Calculations on a sheet of HgSe (space group Pnma) (2-layer) with HLE16 yield an IP of 6.8 eV. Experimentally, HgSe (F-43m) has an ionisation energy of 5.8 eV (photoelectric threshold).
Calculations on the (110) surface of Sn2HgS3 (space group I4/mmm) (11.5 Å film) with r²SCAN-L yield an IP of 4.4 eV.
With HSEsol, we obtain for the Cr4S8Sn (001) surface (space group F-43m) (slab thickness = 10.0 Å) (remark: doubtful: this k-mesh is coarse for a metal) an IP of 6.1 eV.
Calculations on the (010) surface of Cd3S2Se (space group Cc) (10.9 Å film) with TM yield an IP of 5.9 eV.
With rVV10, we obtain for a sheet of RhGaSe3 (space group P21/m) (1 layer) an IP of 5.6 eV.
Calculations on the Ag2Se3Sn (010) surface (space group Fdd2) (slab thickness = 6.4 Å) with MS0 yield an IP of 5.3 eV.
Calculations on the FeKMo2O8 (10-10) surface (space group P-3m1) (slab thickness = 14.8 Å) with vdW-DF2 (remark: doubtful) yield an IP of 6.0 eV.
Calculations on a sheet of STeW (space group Pm) (2-layer) with optB88-vdW yield an IP of 4.9 eV.
With hybrid DFT (HSE06), we obtain for the pyrite-type MgO2 (110) surface (slab thickness = 5.1 Å) an IP of 5.8 eV.
Calculations on the O5PbTi2 (100) surface (space group Pmmn) (slab thickness = 9.3 Å) with hybrid DFT (HSE06) yield an IP of 6.2 eV.
With DFT (LDA), we obtain for the CdHg3Se2Te2 (11-20) surface (space group R3m) (slab thickness = 11.2 Å) an IP of 5.2 eV.
With hybrid DFT (HSE06), we obtain for the ordered Cd0.75Zn0.25Te (010) surface (space group Pmc2_1) (slab thickness = 15.6 Å) an IP of 5.7 eV.
Calculations on the (10-10) surface of AgAlO2 (space group P63/mmc) (10.0 Å film) with AM05 yield an IP of 5.3 eV.
With DFT (r2SCAN), we obtain for the BaO8SrW2 (100) surface (space group I-4m2) (slab thickness = 3.9 Å) an IP of 7.4 eV.
Calculations on a sheet of CoC4N2H4Cl2 (space group Cmmm) (2-layer) with rVV10 (remark: doubtful) yield an IP of 4.6 eV.
With r²SCAN-L, we obtain for a sheet of CrCu2Se4 (space group P-42m) (2-layer) an IP of 5.0 eV.
Calculations on a sheet of SbScSe3 (space group R3m) (1-layer slab) with r²SCAN+D3(BJ) (remark: doubtful) yield an IP of 6.5 eV.
Calculations on a sheet of Bi2Te3 (space group R3m) (3-layer) with HSE06+D3 (remark: doubtful) yield an IP of 5.4 eV. Measurements on Bi2Te3 (R-3m) find an ionisation energy of 5.3 eV (photoemission threshold).
Calculations on a sheet of ZrTeS4 (space group C2/m) (5 layers) with rVV10 yield an IP of 6.1 eV.
With DFT (LDA), we obtain for the S2SnSr (010) surface (space group Cm) (slab thickness = 5.9 Å) an IP of 4.2 eV.
Calculations on the Br2Cl4Cs2Ge (101) surface (space group I4/mmm) (slab thickness = 11.9 Å) with DFT-PBEsol yield an IP of 6.2 eV.
With HSE03, we obtain for a sheet of AtFPb an IP of 6.4 eV.
Calculations on the double perovskite AlCa2O6Ta (010) surface (slab thickness = 10.8 Å) with rev-vdW-DF2 yield an IP of 6.1 eV.
Calculations on a sheet of HfPtSe8Sn2 (space group Cm) (2-layer) with DFT (LDA) yield an IP of 5.8 eV.